3C-SiC (space group F-43m), Cr on Si's site, neutral, 2 unpaired electrons, 1e20 defects/cm³ / PBEsol (partly with r²SCAN force constants) + T-matrix and Boltzmann transport (remark: the same calculation in r2SCAN missed its lab check; leaves out scattering by the defect's spin or reorientation; from a small supercell, whose images affect the defect strongly) / average phonon-defect scattering rate at 2 THz: 0.14 ns⁻¹ / average phonon-defect scattering rate at 3 THz: 0.90 ns⁻¹ / average phonon-defect scattering rate at 4 THz: 4.3 ns⁻¹ / average phonon-defect scattering rate at 6 THz: 160 ns⁻¹ / average phonon-defect scattering rate at 8 THz: 100 ns⁻¹ / average phonon-defect scattering rate at 12 THz: 64 ns⁻¹
ZnO (zinc oxide), As substitutional on Zn (As_Zn), +1 charge state, 1 × 10²⁰ defects per cm³, excluding phonon scattering by free carriers / PBEsol (partly with r²SCAN force constants) + T-matrix and Boltzmann transport (remark: the same calculation in r2SCAN missed its lab check on dopants that give free carriers; the defect's scattering is probably a little low; the longest shear waves are probably too slow; rough, as an atom is too loosely held to be harmonic; rough, as it relaxed to another structure than r2SCAN's; that move may be an artifact of one k-point) / average phonon-defect scattering rate at 0.5 THz: 8.6 ns⁻¹ / average phonon-defect scattering rate at 1 THz: 220 ns⁻¹
alpha-aluminum oxide, Re substitutional on Al (Re_Al), 1 × 10^20 defects per cm^3, each with charge +1 and 3 unpaired electrons, no phonon scattering by free carriers / HSE06 (partly with r²SCAN force constants) + T-matrix and Boltzmann transport (remark: the same calculation in r2SCAN missed its lab check on dopants that give free carriers; the defect's scattering is probably a little low; leaves out scattering by the defect's spin or reorientation) / average phonon-defect scattering rate at 2 THz: 4.1 ns⁻¹ / average phonon-defect scattering rate at 3 THz: 41 ns⁻¹ / average phonon-defect scattering rate at 4 THz: 350 ns⁻¹ / average phonon-defect scattering rate at 6 THz: 160 ns⁻¹ / average phonon-defect scattering rate at 8 THz: 110 ns⁻¹ / average phonon-defect scattering rate at 12 THz: 130 ns⁻¹
corundum-type gallium(III) oxide, H at an interstitial site (H_i), +1 charge state, 1 × 10²⁰ defects per cm³, excluding phonon scattering by free carriers / r²SCAN + T-matrix and Boltzmann transport (remark: this method missed its lab check on dopants that give free carriers; the defect's scattering is probably a little low) / average phonon-defect scattering rate at 1.5 THz: 0.64 ns⁻¹ / average phonon-defect scattering rate at 2 THz: 2.5 ns⁻¹ / average phonon-defect scattering rate at 3 THz: 28 ns⁻¹ / average phonon-defect scattering rate at 4 THz: 48 ns⁻¹ / average phonon-defect scattering rate at 6 THz: 40 ns⁻¹ / average phonon-defect scattering rate at 8 THz: 80 ns⁻¹
rutile GeO2 (space group P42/mnm), vacancy on O's site, charge +2, no free-carrier scattering, 1e20 defects/cm³ / HSE06 (partly with r²SCAN force constants) + T-matrix and Boltzmann transport (remark: the same calculation in r2SCAN missed its lab check on dopants that give free carriers; the defect's scattering is probably a little low; a lower structure may have been missed; this charge state may not be the stable one) / average phonon-defect scattering rate at 1.5 THz: 0.56 ns⁻¹ / average phonon-defect scattering rate at 2 THz: 2.0 ns⁻¹ / average phonon-defect scattering rate at 3 THz: 13 ns⁻¹ / average phonon-defect scattering rate at 4 THz: 77 ns⁻¹ / average phonon-defect scattering rate at 6 THz: 49 ns⁻¹ / average phonon-defect scattering rate at 8 THz: 95 ns⁻¹
c-indium(III) oxide, Se substitutional on O (Se_O), 1 × 10²⁰ neutral defects per cubic centimeter / PBEsol (partly with r²SCAN force constants) + T-matrix and Boltzmann transport (remark: the same calculation in r2SCAN missed its lab check) / average phonon-defect scattering rate at 0.5 THz: 0.055 ns⁻¹ / average phonon-defect scattering rate at 1 THz: 1.0 ns⁻¹ / average phonon-defect scattering rate at 1.5 THz: 11 ns⁻¹ / average phonon-defect scattering rate at 2 THz: 77 ns⁻¹ / average phonon-defect scattering rate at 3 THz: 91 ns⁻¹ / average phonon-defect scattering rate at 4 THz: 80 ns⁻¹
InP (indium phosphide), Ru substitutional on In (Ru_In), +1 charge state, 1 × 10²⁰ defects per cm³, excluding phonon scattering by free carriers / PBEsol (partly with r²SCAN force constants) + T-matrix and Boltzmann transport (remark: the same calculation in r2SCAN missed its lab check on dopants that give free carriers; the defect's scattering is probably a little low; from a small supercell, whose images affect the defect strongly) / average phonon-defect scattering rate at 0.5 THz: 0.019 ns⁻¹ / average phonon-defect scattering rate at 1 THz: 0.80 ns⁻¹ / average phonon-defect scattering rate at 1.5 THz: 16 ns⁻¹ / average phonon-defect scattering rate at 2 THz: 51 ns⁻¹ / average phonon-defect scattering rate at 3 THz: 11 ns⁻¹
rutile SnO2 (space group P42/mnm), Zr on Sn's site, neutral, 1e20 defects/cm³ / HSE06 (partly with r²SCAN force constants) + T-matrix and Boltzmann transport (remark: the same calculation in r2SCAN missed its lab check) / average phonon-defect scattering rate at 1.5 THz: 0.18 ns⁻¹ / average phonon-defect scattering rate at 2 THz: 0.63 ns⁻¹ / average phonon-defect scattering rate at 3 THz: 36 ns⁻¹ / average phonon-defect scattering rate at 4 THz: 17 ns⁻¹ / average phonon-defect scattering rate at 6 THz: 13 ns⁻¹ / average phonon-defect scattering rate at 8 THz: 20 ns⁻¹
zinc-blende GeSi (space group F-43m), Mg on Ge's site, ordered model, neutral, 2 unpaired electrons, 1e20 defects/cm³ / r²SCAN + T-matrix and Boltzmann transport (remark: this method missed its lab check; leaves out scattering by the defect's spin or reorientation; the change in the bonds probably reaches beyond the atoms calculated; rough, as its electronic state depends on the k-points; the real, disordered material conducts heat much less well; sensitive to a small gap between the defect's levels) / average phonon-defect scattering rate at 0.5 THz: 0.059 ns⁻¹ / average phonon-defect scattering rate at 1 THz: 1.0 ns⁻¹ / average phonon-defect scattering rate at 1.5 THz: 6.4 ns⁻¹ / average phonon-defect scattering rate at 2 THz: 35 ns⁻¹ / average phonon-defect scattering rate at 3 THz: 100 ns⁻¹ / average phonon-defect scattering rate at 4 THz: 74 ns⁻¹
AlN (aluminum nitride), Ta at an interstitial site (Ta_i), +5 charge state, 1 × 10²⁰ defects per cm³, excluding phonon scattering by free carriers / r²SCAN + T-matrix and Boltzmann transport (remark: this method missed its lab check on dopants that give free carriers; the defect's scattering is probably a little low) / average phonon-defect scattering rate at 2 THz: 16 ns⁻¹ / average phonon-defect scattering rate at 3 THz: 290 ns⁻¹ / average phonon-defect scattering rate at 4 THz: 180 ns⁻¹ / average phonon-defect scattering rate at 6 THz: 210 ns⁻¹ / average phonon-defect scattering rate at 8 THz: 280 ns⁻¹ / average phonon-defect scattering rate at 12 THz: 420 ns⁻¹
C (carbon) (space group Fd-3m), F at an interstitial site (F_i), +1 charge state, 1 × 10²⁰ defects per cm³, excluding phonon scattering by free carriers / r²SCAN + T-matrix and Boltzmann transport (remark: this method missed its lab check on dopants that give free carriers; rough, as an atom is too loosely held to be harmonic) / average phonon-defect scattering rate at 4 THz: 0.21 ns⁻¹ / average phonon-defect scattering rate at 6 THz: 1.0 ns⁻¹ / average phonon-defect scattering rate at 8 THz: 5.9 ns⁻¹ / average phonon-defect scattering rate at 12 THz: 93 ns⁻¹ / average phonon-defect scattering rate at 16 THz: 63 ns⁻¹ / average phonon-defect scattering rate at 24 THz: 85 ns⁻¹
cubic boron nitride, As substitutional on N (As_N), +2 charge state, 1 × 10²⁰ defects per cm³, excluding phonon scattering by free carriers / r²SCAN + T-matrix and Boltzmann transport (remark: this method missed its lab check on dopants that give free carriers; the defect's scattering is probably a little low; rough, as its electronic state depends on the k-points; the force constants are rough) / average phonon-defect scattering rate at 3 THz: 2.1 ns⁻¹ / average phonon-defect scattering rate at 4 THz: 8.6 ns⁻¹ / average phonon-defect scattering rate at 6 THz: 210 ns⁻¹ / average phonon-defect scattering rate at 8 THz: 490 ns⁻¹ / average phonon-defect scattering rate at 12 THz: 240 ns⁻¹ / average phonon-defect scattering rate at 16 THz: 200 ns⁻¹
InAs (indium arsenide), Be substitutional on In (Be_In), -1 charge state, 1 × 10²⁰ defects per cm³, excluding phonon scattering by free carriers / r²SCAN + T-matrix and Boltzmann transport (remark: this method missed its lab check on dopants that give free carriers; the defect's scattering is probably a little low; the host's gap nearly or wholly closes in this functional) / average phonon-defect scattering rate at 0.5 THz: 0.081 ns⁻¹ / average phonon-defect scattering rate at 1 THz: 2.1 ns⁻¹ / average phonon-defect scattering rate at 1.5 THz: 23 ns⁻¹ / average phonon-defect scattering rate at 2 THz: 68 ns⁻¹
GaAs (gallium arsenide), O at an interstitial site (O_i), -2 charge state, 1 × 10²⁰ defects per cm³, excluding phonon scattering by free carriers / PBEsol (partly with r²SCAN force constants) + T-matrix and Boltzmann transport (remark: the same calculation in r2SCAN missed its lab check on dopants that give free carriers; the defect's scattering is probably a little low) / average phonon-defect scattering rate at 0.5 THz: 0.079 ns⁻¹ / average phonon-defect scattering rate at 1 THz: 1.6 ns⁻¹ / average phonon-defect scattering rate at 1.5 THz: 19 ns⁻¹ / average phonon-defect scattering rate at 2 THz: 86 ns⁻¹ / average phonon-defect scattering rate at 3 THz: 56 ns⁻¹ / average phonon-defect scattering rate at 4 THz: 59 ns⁻¹
zinc-blende GaP (space group F-43m), interstitial Cu, charge +1, no free-carrier scattering, 1e20 defects/cm³ / HSE06 (partly with r²SCAN force constants) + T-matrix and Boltzmann transport (remark: the same calculation in r2SCAN missed its lab check on dopants that give free carriers; the defect's scattering is probably a little low) / average phonon-defect scattering rate at 0.5 THz: 0.012 ns⁻¹ / average phonon-defect scattering rate at 1 THz: 0.34 ns⁻¹ / average phonon-defect scattering rate at 1.5 THz: 6.0 ns⁻¹ / average phonon-defect scattering rate at 2 THz: 170 ns⁻¹ / average phonon-defect scattering rate at 3 THz: 62 ns⁻¹
Ge (germanium), substitutional Br (Br_Ge), +1 charge state, 1 × 10²⁰ defects per cm³, excluding phonon scattering by free carriers / PBEsol (partly with r²SCAN force constants) + T-matrix and Boltzmann transport (remark: the same calculation in r2SCAN missed its lab check on dopants that give free carriers; rough, as its electronic state depends on the k-points; the host's gap nearly or wholly closes in this functional) / average phonon-defect scattering rate at 0.5 THz: 0.21 ns⁻¹ / average phonon-defect scattering rate at 1 THz: 6.5 ns⁻¹ / average phonon-defect scattering rate at 1.5 THz: 110 ns⁻¹ / average phonon-defect scattering rate at 2 THz: 80 ns⁻¹ / average phonon-defect scattering rate at 3 THz: 81 ns⁻¹ / average phonon-defect scattering rate at 4 THz: 92 ns⁻¹
Si (silicon), substitutional Y (Y_Si), charge state -1, off-center Y, free-carrier scattering neglected, defect concentration 1×10²⁰ cm⁻³ / r²SCAN + T-matrix and Boltzmann transport (remark: this method missed its lab check on dopants that give free carriers; rough, as an atom is too loosely held to be harmonic) / average phonon-defect scattering rate at 1 THz: 470 ns⁻¹ / average phonon-defect scattering rate at 1.5 THz: 7.8 ns⁻¹ / average phonon-defect scattering rate at 2 THz: 17 ns⁻¹ / average phonon-defect scattering rate at 3 THz: 240 ns⁻¹ / average phonon-defect scattering rate at 4 THz: 230 ns⁻¹ / average phonon-defect scattering rate at 6 THz: 180 ns⁻¹
zinc-blende aluminum phosphide (space group F-43m), Cu substitutional on Al (Cu_Al), -2 charge state, 1 × 10²⁰ defects per cm³, excluding phonon scattering by free carriers / r²SCAN + T-matrix and Boltzmann transport (remark: this method missed its lab check on dopants that give free carriers; the defect's scattering is probably a little low) / average phonon-defect scattering rate at 1 THz: 0.11 ns⁻¹ / average phonon-defect scattering rate at 1.5 THz: 0.85 ns⁻¹ / average phonon-defect scattering rate at 2 THz: 5.5 ns⁻¹ / average phonon-defect scattering rate at 3 THz: 200 ns⁻¹ / average phonon-defect scattering rate at 4 THz: 84 ns⁻¹ / average phonon-defect scattering rate at 6 THz: 94 ns⁻¹